compound & space group & system & method & remark & result \\
\hline
scandium phosphide (Sc3P) & Pnma & relaxed using the r2SCAN functional, c the shortest axis and b the longest & PBEsol + Boltzmann transport with a constant mean free path & the same calculation in r2SCAN missed its lab check; the mean Hall coefficient's sign depends on the scattering that is assumed & ordinary low-field Hall coefficient RH for B ∥ a at 295 K (negative for electrons) -1.07 ×10⁻¹⁰ m³/C; ordinary RH at 295 K (H ∥ b, low-field limit, negative if electron-like) -16.5 ×10⁻¹⁰ m³/C; low-field ordinary Hall coeff. (295 K, B ∥ c, n-type negative) 12.4 ×10⁻¹⁰ m³/C; low-field ordinary Hall constant at 295 K, averaged over field directions (positive if hole-like) -1.72 ×10⁻¹⁰ m³/C \\
silicon (100) surface in the 2×1 reconstruction with one hydrogen atom bonded to each dimer atom & - & F atom (bonded to Si of the surface; one of 3 alike) of reacted ClF3 (split into Cl (on Si) and 3 × F (on Si)), adsorbate coverage of 0.85 per nm² & HSE06 ΔSCF on r2SCAN+rVV10 geometries & not checked against measurements; other products may be lower & F 1s XPS chemical shift from gas-phase ClF3 (reference averaged over its chemically distinct F atoms bonded to Cl) -2.52 eV \\
dissociative ionization of gaseous Al(OAc)3 by electron impact to give Al(OAc)2, rearranged OAc⁺ and 2 outgoing electrons & - & - & ωB97M-V//ωB97X-D3(BJ) & not checked against measurements & thermochemical reaction threshold ΔE(0 K) 13.81 eV \\
one Cr atom on free-standing graphene with a divacancy whose 4 rim atoms are replaced by N & - & - & r2SCAN+rVV10 & not checked against measurements; the atom falls into the opening, which then holds it; leaving the opening costs more & activation energy for penetration of the sheet from the site where it lands 0.00 eV \\
C2H5 overlayer on θ-CuAl2(001) with Al termination & - & surface cell area 1.46 nm² & rev-vdW-DF2 & - & work function at a coverage of 0.7 per nm² 4.10 eV; mean atoms-in-molecules (Bader) net charge per adsorbate at 0.7 per square nanometre -0.72 e; work function at a coverage of 1.4 per nm² 4.13 eV; mean atoms-in-molecules (Bader) net charge per adsorbate at 1.4 per square nanometre -0.71 e; work function at a coverage of 2.7 per nm² 4.18 eV; mean atoms-in-molecules (Bader) net charge per adsorbate at 2.7 per square nanometre -0.71 e \\
unsupported (-111) nanosheet comprising 6 cationic layers of m-HfO2 (P21/c) & - & bare, doped with 1 Zr for Hf per 44 Å² cell, dopants in the second cation layer & r2SCAN on r2SCAN+rVV10 geometries & not checked against measurements & solution energy (taking up monoclinic ZrO2 and giving off monoclinic HfO2) 0.007 eV per Zr; doping-induced change in the vacuum level difference (dopant-side surface minus opposite surface) -0.03 eV \\
Cl-terminated m-HfO2(-111) (9.2 Cl nm⁻²) & - & ligand transfer Cl* + Sn(acac)2 → acac* + SnCl(acac), which hands acac to a top Hf atom (originally bonded to 4 O and 3 Cl), 1.31 nm² surface cell & r2SCAN+rVV10 & includes the strain of a crowded layer; the saddle may be that of another motion & zero-point correction to the activation barrier from the adsorbed state -0.01 eV; ΔZPE‡ (separated reactants → TS) -0.01 eV \\
the reaction NH3* + F* → NH2* + HF* on W(110) & - & - & harmonic transition-state theory on r2SCAN+rVV10//rev-vdW-DF2 & the same calculation in rev-vdW-DF2 missed its lab check on barriers; a lower minimum lies just before the saddle & common logarithm of the rate constant of the forward reaction in s⁻¹ per site, at 200 °C and unit coverages 1.6; common logarithm of the rate constant of the forward reaction in s⁻¹ per site, at 300 °C and unit coverages 3.4; common logarithm of the rate constant of the forward reaction in s⁻¹ per site, at 400 °C and unit coverages 4.6 \\